DFT results

* GeIn2STe3, two-dimensional (2D) nanosheet: DFT (LDA) mean nearest-neighbor separation 2.761 angstrom, geometric thickness (center to center of the outermost atoms) 9.960 angstrom, a-axis lattice constant 4.019 angstrom, ⟨d⟩ from the In site to its 6 NNs 2.870 angstrom
* Sr2ZrO4 (space group I4/mmm), on the lattice of Sr2IrO4: DFT-PBEsol mean nearest-neighbor separation 2.100 angstrom, ⟨d⟩ from the Zr site to its 6 NNs 2.002 angstrom
* cubic Li5SbO (space group No. 216), on the lattice of Li5BiO: DFT-PBEsol mean nearest-neighbor separation 2.130 angstrom, ⟨d⟩ from the Sb site to its 16 NNs 3.279 angstrom
* wurtzite AlP, +3% uniaxial strain along [1-100], other dimensions held: DFT-PBE mean nearest-neighbor separation 2.404 angstrom, d_min(P–first shell) 2.404 angstrom, first-shell P bond distance (max.) 2.423 angstrom
* Zn2STe (space group P-4m2), -2.25% biaxial strain in the (110) plane, other dimensions held: DFT-PBE mean nearest-neighbor separation 2.434 angstrom, d_min(Zn–first shell) 2.383 angstrom, first-shell Zn bond distance (max.) 2.590 angstrom
* tin copper oxide (SnCuO2), two-dimensional (2D) nanosheet, +3% uniaxial strain in its plane, at right angles to a shortest lattice vector: DFT-PBE mean nearest-neighbor separation 2.029 angstrom, geometric thickness (center to center of the outermost atoms) 1.518 angstrom, d_min(O–first shell) 1.933 angstrom, first-shell O bond distance (max.) 2.003 angstrom, in-plane transverse strain -1.619 %
* cubic hafnium oxide (HfO2) (space group No. 205): DFT-PBEsol (remark: doubtful) mean nearest-neighbor separation 2.093 angstrom, a-axis lattice constant 5.127 angstrom, ⟨d⟩ from the Hf site to its 6 NNs 2.093 angstrom
* cubic perovskite CsPbBr3, +3.6% shear strain between [110] and [001]: DFT-PBEsol mean nearest-neighbor separation 3.166 angstrom, d_min(Pb–first shell) 2.933 angstrom, first-shell Pb bond distance (max.) 2.934 angstrom